DFT results

With AM05, we obtain for orthorhombic SnSiO₄ in Pnc2, no. 30 an average electron effective mass of 0.26 m₀.
Calculations on HfZr3O8 in Pmm2 (+1% biaxial strain in the (100) plane) with DFT-PBEsol yield an average electron effective mass of 0.81 m₀.
Calculations on monoclinic ZrHfSi₂O₈ in Pm, no. 6 with DFT-r2SCAN yield an average electron effective mass of 2.09 m₀.
Calculations on cubic perovskite ZrSrO₃ with GLLB-SC yield an average electron effective mass of 0.61 m₀.
With DFT-PBEsol, we obtain for cubic Ge₃N₄ in I4̄3d, no. 220 an average electron effective mass of 0.21 m₀.
Calculations on monoclinic GaSc₄YN₆ in Cm, no. 8 with DFT-PBEsol yield an average electron effective mass of 0.23 m₀.
With PBE+D4, we obtain for In2Ga2Se3Te in P3m1 an average electron effective mass of 0.09 m₀.
Calculations on tetragonal TeSe₂ in P4₃2₁2, no. 96 (+2% isotropic strain within the (110) plane) with DFT-PBE yield an average electron effective mass of 0.27 m₀.